First-principles data

compound, space group, case, functional, remark, result
C3HClTe3, P21/c, -, rVV10, -, m_h* (harmonic average over directions) 1.155 mₑ; arithmetic mean of the Voigt and Reuss shear moduli 6.19 GPa; E_VRH 16.49 GPa; ν_H 0.332
tetragonal BrCl₅Cs₂Ge, "I4mm, #107", "+3% uniaxial strain along [001], other dimensions held", r2SCAN, doubtful, m_h* (harmonic average over directions) 1.678 mₑ
tetragonal HfO₃Sr, -, "+1.5% uniaxial strain along [110], other dimensions held", GLLB-SC, doubtful, m_h* (harmonic average over directions) 2.580 mₑ
monoclinic Bi₄LaO₉Sc, "Cm, #8", -, PBEsol, -, m_h* (harmonic average over directions) 1.308 mₑ
orthorhombic C₁₄H₈Se₂, "Pbca, #61", at 1 GPa, r2SCAN+rVV10, -, m_h* (harmonic average over directions) 1.240 mₑ
Ti3Pt2NiGe3, P3m1, -, r2SCAN, -, m_h* (harmonic average over directions) 0.762 mₑ
HgGeTeO6, P312, -, r2SCAN, -, m_h* (harmonic average over directions) 0.937 mₑ; arithmetic mean of the Voigt and Reuss shear moduli 40.40 GPa; E_VRH 110.1 GPa; elastic stiffness constant C11 285.6 GPa; elastic stiffness constant C12 146.9 GPa; elastic stiffness constant C13 76.07 GPa
rhombohedral F₆FeK, "R3̄, #148", -, HSE06, doubtful, m_h* (harmonic average over directions) 6.488 mₑ
monoclinic BaClS, "C2/m, #12", -, LDA, doubtful, m_h* (harmonic average over directions) 1.355 mₑ
Zn3InAlSe6, R3, "+3% biaxial strain in the (0001) plane, other dimensions held", MVS, -, m_h* (harmonic average over directions) 0.686 mₑ
ScIn2Al2N5, R3m, -, r2SCAN, -, m_h* (harmonic average over directions) 0.511 mₑ
tetragonal Br₆K₂LiSc, "P4/mcc, #124", -, r2SCAN, doubtful, m_h* (harmonic average over directions) 5.612 mₑ
C10H15N3O8, P1, at 4 GPa, rVV10, doubtful, m_h* (harmonic average over directions) 5.526 mₑ
monoclinic Al₂Ga₂NP₃, "Cm, #8", "+2% biaxial strain in the (100) plane, other dimensions held", TASK, -, m_h* (harmonic average over directions) 0.304 mₑ
orthorhombic ordered BaHf₀.₅Zr₀.₅F₆, "C222, #21", +1% biaxial strain in the (100) plane, r2SCAN, doubtful, m_h* (harmonic average over directions) 1.872 mₑ
trigonal Mg₃Pb₃S₂Se₄, "P3̄m1, #164", -, r2SCAN, -, m_h* (harmonic average over directions) 0.240 mₑ
rhombohedral LaSeTeTl, "R3m, #160", -, AM05, -, m_h* (harmonic average over directions) 0.298 mₑ; arithmetic mean of the Voigt and Reuss shear moduli 18.96 GPa; E_VRH 47.78 GPa; elastic stiffness constant C11 60.34 GPa; elastic stiffness constant C12 18.25 GPa
monoclinic HgLi₂S₃SeSi, "Cc, #9", -, OFR2, doubtful, m_h* (harmonic average over directions) 0.860 mₑ
monoclinic C₁₂Cl₈N₄O₂, "C2/m, #12", -, LDA, -, m_h* (harmonic average over directions) 2.134 mₑ
monoclinic Al₂N₄ZnZr, "Pm, #6", -, r2SCAN, doubtful, m_h* (harmonic average over directions) 4.671 mₑ
hexagonal BrN₃O₃Os, "P6₃mc, #186", -, EV93, doubtful, m_h* (harmonic average over directions) 3.499 mₑ
monoclinic ordered In₀.₄Ga₀.₆P₀.₈Sb₀.₂, "Cm, #8", -, PBEsol, -, m_h* (harmonic average over directions) 0.122 mₑ
monoclinic FeSbTe, "P2₁/c, #14", "+2.25% uniaxial strain along [100], other dimensions held", r2SCAN, -, m_h* (harmonic average over directions) 0.704 mₑ; strain energy 6.813 meV per atom; σ_uniaxial (tensile > 0) 4.676 GPa
monoclinic SeTe₂Zn₃, "Cc, #9", -, TASK, -, m_h* (harmonic average over directions) 0.290 mₑ
monoclinic Ag₂CdSSnTe₃, "Cm, #8", Cm order with 50% unlike pairs, LAK, -, m_h* (harmonic average over directions) 0.282 mₑ
trigonal MnO₆SrW, "P312, #149", -, vdW-DF-C09, -, m_h* (harmonic average over directions) 1.737 mₑ; maximum site-projected spin moment 2.689 Bohr magnetons
monoclinic C₅FeO₅, "C2/c, #15", -1% biaxial strain in the (001) plane, LDA, doubtful, m_h* (harmonic average over directions) 6.223 mₑ
trigonal Al₂Ca₂S₅, "P3̄m1, #164", on the lattice of Ca2Al2Se5, rev-vdW-DF2, -, m_h* (harmonic average over directions) 0.811 mₑ; elastic stiffness constant C11 61.00 GPa; elastic stiffness constant C12 15.79 GPa; elastic stiffness constant C13 -4.57 GPa; elastic stiffness constant C33 -10.69 GPa
alpha-GeSe, -, -, rev-vdW-DF2, -, m_h* (harmonic average over directions) 0.359 mₑ
rhombohedral ordered Sc₀.₆In₀.₂Al₀.₂N, "R3m, #160", -, LDA, -, m_h* (harmonic average over directions) 0.608 mₑ
tetragonal ordered AlP₀.₅Sb₀.₅, "I4̄2d, #122", -0.8% uniaxial strain along [100], r2SCAN, -, m_h* (harmonic average over directions) 0.350 mₑ; strain energy 0.369 meV per atom; σ_uniaxial (tensile > 0) -0.598 GPa
tetragonal HfMgO₃, "P4mm, #99", -, LDA, doubtful, m_h* (harmonic average over directions) 1.696 mₑ